HSE06 on r²SCAN geometries gives an O atom (bonded to 2 In and 1 Ga; to 2 In, 1 Ga and 1 Zn without the defect; 3.73 Å from the defect) at interstitial H (charge +1; as a hydroxyl; nearest metals In at 2.8 Å, Zn at 2.9 Å, In at 3.0 Å, Zn at 3.0 Å and In at 3.1 Å) in reduced-density amorphous InGaZnO4 (ρ = 5.24 g cm⁻³) (remark: such values missed their lab check; a learned potential made the glass; includes a lasting rearrangement of the glass) a quadrupole coupling C_Q of ¹⁷O of 5.47 MHz.